DFT results

smithsonite (ZnCO3) (R-3c) was studied in DFT-r2SCAN, where its elastic constant C33 equals 165 GPa, its elastic constant C44 equals 45.1 GPa and its elastic constant C66 equals 74.0 GPa. Experiment gives ZnS (F-43m) a C44 of 46.3 GPa (zinc blende). Within PBE0, zinc-blende ZnS is found to have an elastic constant C33 of 104 GPa, an elastic constant C44 of 48.8 GPa and an elastic constant C66 of 48.8 GPa.